| formula | space group | case | method | remark | result |
|---|---|---|---|---|---|
| Pb6S2Se3Te | C2/m | - | SOGGA | doubtful: it includes the strain energy of another functional's geometry | E_form -0.5 eV/atom |
| Rb4IrO4 | C2/m | (010) surface plane, 9.7 Å thick layer | r2SCAN | doubtful: two programs disagree under PBEsol | surface energy γ 0.6 J m⁻² |
| TaPdCu4 | F-43m | V substituting for Ta, 1 in 4 | r2SCAN | doubtful: the average over energy may be far from the value at the Fermi level itself, and can even change the other way | density of states within about 0.4 eV of the Fermi energy 0.497 states/eV per atom |
| LiSrAs | Pnma | (010) surface plane, 11.2 Å thick layer | PBEsol+D3 | doubtful: it includes the strain energy of another functional's geometry | surface energy γ 1.0 J m⁻² |